Calculated properties

Formula, Space group, System, Theory, Remark, Result
beta-gallia, C2/m, "C in an interstitial position, charge +4, Cs symmetry, local vibrational mode: the highest of 4 found about its light atoms, mainly a stretch of O-C", RPBE at r2SCAN's lattice, "its lab check passed, but had no case like this; further local modes may be missing", vibrational frequency in the harmonic approximation 1495 cm⁻¹
"CH3CHCH(ads) → CH2CHCH(ads) + H(ads) on Si-terminated RhSi(011) (MnP type, axes b < a < c)", -, -, rev-vdW-DF2, -, "breaking C-H bond distance at the TS 1.69 Å; transition-state imaginary-mode wavenumber with immobile slab atoms, sign dropped 557 cm⁻¹; net adsorbate charge at the transition state from Bader analysis -1.10 e; change in forward activation energy on including zero-point energy -0.15 eV"
model 3 of the SiO2/Si(001) interface, -, Si atom (bonded to 4 O at 1.60 to 1.65 Å; 4.8 Å from the defect's centre; 3.0 Å into the amorphous SiO2 from the interface) at interstitial H (charge +1; 4.8 Å into the amorphous SiO2 from the interface) in a stack, HSE06 ΔSCF, atoms' shifts narrowly missed their lab check; one small model of the interface; the frozen core made Si's shifts 12% too large in test molecules; includes this model's interface dipole, Si 2p BE shift (zero at the mean line inside defect-free Si) 4.57 eV
melt-quenched amorphous InGaZnO4 (quench rate 270 K/ps), -, "H atom (neighbours Ga at 1.63 Å (which has 3 O), In at 2.29 Å (4 O), In at 2.34 Å (5 O); nearest O at 2.64 and 2.65 Å) at an O vacancy holding one H (charge +1; as H on metal; the missing O was bonded to 2 In, 1 Ga and 1 Zn; nearest metals Ga at 1.8 Å, In at 2.2 Å, In at 2.3 Å, Zn at 2.4 Å and In at 3.6 Å)", LAK on r2SCAN geometries, "such values missed their lab check, which had only other elements; a learned potential made the glass", C_Q(²H) 0.060 MHz; ηQ 0.17
clean (2 × 1) Si(001) surface, -, "band of the Si-H stretch of SiH2 bonded to two Si (2 modes per cell) at the reacting site after the step Si2H6(g) → Si2H5* + H* (at the two atoms of one dimer (bare Si and bare Si)), A_cell = 2.4 nm²", GGA-PBEsol, the product may have lower forms, average length of the bonds undergoing the stretching vibration 1.502 Å
Ru(0001) (clean surface), -, "surface Ru atom (bonded to H and 9 Ru; level with the adsorbate-free surface's top heavy atom; one of 7 alike) beside the adsorbed product of the step SiH2* → SiH* + H* (earlier: SiH4 dissociates at its bond to H, then the fragment gives H to the face), areal coverage of 0.99 per square nanometer", PBEsol ΔSCF on r2SCAN+rVV10 geometries, "its lab check passed, but had no case like this; one H had left the Si atom beforehand, which the equation doesn't show; the product may have lower forms", "Ru 3d5/2 binding energy (referenced to the Fermi level, calibrated to one measured line) 279.70 eV; Ru 3d5/2 chemical shift referenced to the substrate's own Ru 3d5/2 line -0.29 eV"
C2H5 overlayer on Mo(110), -, lateral cell area: 1.12 nm², rev-vdW-DF2, "a forced packing, past saturation", eΦ at an adsorbate coverage of 9.8 per nm² 3.15 eV; average Bader charge per adsorbate at a coverage of 9.8 nm⁻² -0.48 e
the reaction TiCpCl3* + SiCl3* → TiCpCl2* + SiCl4* on Si-terminated C54-TiSi2(111), -, -, rev-vdW-DF2, DFT didn't follow the whole path; further bonds break past the saddle, "breaking Ti-Cl bond distance at the TS 3.78 Å; d(Cl–Si) at the transition state for the incipient bond 2.27 Å; transition-state imaginary-mode wavenumber with immobile slab atoms, sign dropped 18 cm⁻¹; net adsorbate charge at the transition state from Bader analysis -1.03 e; change in forward activation energy on including zero-point energy -0.01 eV"